{"formula": "amorphous Ga-Zn oxide (Ga:Zn = 1:5)", "case": "Zn atom (neighbours O at 1.87, 1.95, 1.96 and 2.01 Å; nearest metal Zn at 2.88 Å; 2.41 Å from the defect) at an O vacancy (charge +1; the missing O was bonded to 4 Zn; nearest metals Zn at 1.8 Å, Zn at 1.9 Å, Zn at 2.4 Å, Zn at 3.0 Å and Zn at 3.1 Å)", "xc": "r2SCAN", "remark": "a learned potential made the glass; this form is never the stable one in HSE06", "net s spin on the atom (in its PAW sphere) [electrons]": -0.002, "net p spin on the atom (in its PAW sphere) [electrons]": -0.002, "net d spin on the atom (in its PAW sphere) [electrons]": 0.005}